Calculations on Fe2Al (P-3m1, trigonal) with r²SCAN+rVV10 yield a maximum atomic magnetic moment μ_max of 2.69 μ_B, a magnetization of 1.51 T, an absolute spin polarisation at the Fermi level of 60 % and a ferromagnetic stabilization energy relative to the lowest competing magnetic order of 38.2 meV per magnetic atom.
With r2SCAN meta-GGA, we obtain for SrSnO2 (C2/c, monoclinic) a volume per atom of 17 Å3/atom.